DFT results

optB88-vdW gives CoNiZr2 (#11) (-0.5% biaxial strain in the (001) plane) a density of states within about 0.2 eV of the Fermi energy of 0.848 states/eV per atom.